Simulation summary

compound; case; method; remark; result
OH-terminated α-cristobalite SiO2(101), 4.9 single SiOH/nm²; "reaction O-BCl2* + H → O-BCl* + HCl (ligand's removal by a hydrogen atom; following O-H* + BCl3 → O-BCl2* + HCl; the grafted B is bonded to one O of the surface), 1.63 nm² simulation cell"; r2SCAN+rVV10; -; "zero-point correction to Ea from the adsorbed state 0.05 eV; zero-point vibrational energy (ZPVE) correction to the TS energy, relative to the separated reactants 0.08 eV; zero-point vibrational energy (ZPVE) correction to the adsorption energy of the reactant before it reacts 0.03 eV; ZPE contribution to the overall reaction energy, with reactants and products both at infinite separation 0.10 eV"
gas-phase reaction Al(C2H5)2I → Al(C2H5)(CH2)I + CH3; -; optB88-vdW//PBE0-D3(BJ); not checked against measurements; ΔH_rxn at 298 K 333.8 kJ/mol